First-principles data

| Compound | Space group | Case | Theory | Remark | Result |
|---|---|---|---|---|---|
| BaCaZrNbO6 | Amm2, #38 | 2 + 2 superlattice | r2SCAN | - | density of states within about 0.4 eV of the Fermi level 0.141 states/eV per atom |
| Cs2Ta2Se3S3 | P3m1 | 1 + 1 superlattice | r2SCAN | - | hole mass (harmonic mean over directions) 0.938 m_e |
| ZrTiSiGe | P21 | 2 + 2 superlattice | PET-OMat-S (machine-learned potential) | - | formation energy -0.76 eV/atom |
| H2CaCdO2Cl2 | P3m1, #156 | 1 + 1 superlattice | r2SCAN+D3(BJ) | doubtful | hole mass (harmonic mean over directions) 1.885 m_e |